- arsenopyrite-type RuSbS: HSE06 hybrid DFT calculated bandgap energy 1.55 eV
- InAl2N3 (space group Cmc2_1, no. 36): HSE06+D3 calculated bandgap energy 3.71 eV
- LiIn3As2S2 (space group P-4m2, no. 115): r2SCAN meta-GGA calculated bandgap energy 0.78 eV
- PtGeSe (space group Pca21): HSE06 hybrid DFT calculated bandgap energy 0.90 eV
- Mg3SeS2 (space group Cc, no. 9): DD-r2SCANH with spin-orbit coupling calculated bandgap energy 5.16 eV
- Ag2GeO3 (space group P212121): an optimally tuned hybrid with spin-orbit coupling calculated bandgap energy 2.31 eV [experiment: Ag2GeO3 (phase not stated): band gap = 1.8 eV]
- BiAsTeSe2 (space group R3m, no. 160): HSE06 hybrid DFT (remark: without spin-orbit coupling) calculated bandgap energy 0.51 eV
- CdGaSbTe (space group I2_12_12_1, no. 24): HSE06 hybrid DFT calculated bandgap energy 1.05 eV
- dolomite-type SrSn(BO3)2: HSE06 hybrid DFT calculated bandgap energy 5.76 eV
- SrPbBr2F2 (space group P4mm, no. 99): HSE06 hybrid DFT calculated bandgap energy 4.31 eV
- Ca7CrSi8Te8O48 (space group C2): r2SCANh calculated bandgap energy 2.35 eV
- ordered InSe0.5S0.5 (space group P3m1, no. 156): HSE06 hybrid DFT calculated bandgap energy 1.05 eV